Cd1 O6 Zn5 (space group P3m1) | r2SCAN | V/N: 12.5 Å^3/atom
monoclinic HfO$_2$ (space group P2$_1$/c) | PBE | calculated largest energy gap near the Fermi level: 3.952 eV | calculated ε(lowest unoccupied) − ε(highest occupied): 3.952 eV; vs observed: band gap 6.0 eV (monoclinic, approximate)